Calculated properties

formula  functional  remark  result
interface of In0.5Al0.5As0.5Sb0.5 with InAs on a (001) InAs substrate  HSE06+SOC  -  conduction band discontinuity ΔEc (positive if higher in the second layer) -0.887 eV; valence band discontinuity ΔEv (positive if higher in the first layer) 0.145 eV; calculated energy gap of the first layer 1.042 eV; calculated energy gap of the second layer 0.300 eV
In0.6875Al0.3125As/InAs0.6875P0.3125 on InP(001)  HSE06+SOC  -  conduction band discontinuity ΔEc (positive if higher in the second layer) -0.289 eV; valence band discontinuity ΔEv (positive if higher in the first layer) -0.083 eV; calculated energy gap of the first layer 1.003 eV; calculated energy gap of the second layer 0.631 eV
Ge/ZnSe0.6875Te0.3125 on Ge(110)  HSE06+SOC  this method failed a lab check: barrier for electrons  conduction band discontinuity ΔEc (positive if higher in the second layer) 0.235 eV
interface of AlP1−xSbx (x = 0.125) with InxGa1−xP (x = 0.3125) on a (001) Al0.375Ga0.625P substrate  HSE06+SOC  -  conduction band discontinuity ΔEc (positive if higher in the second layer) 0.542 eV; valence band discontinuity ΔEv (positive if higher in the first layer) -0.091 eV; calculated energy gap of the first layer 1.547 eV; calculated energy gap of the second layer 1.998 eV